Simulation summary

crystal; symmetry; functional; result
AlBNP; C2/m; r2SCAN+rVV10; "density ρ 2.707 g/cm3; mean NN distance 1.669 Å; a 12.46 Å; lattice parameter b 3.215 Å; c-axis lattice parameter 5.579 Å; β (conventional cell) 114.7 deg"
Am2O2BrCl; P4mm; DFT-PBEsol; magnetization M 2.00 μB per atom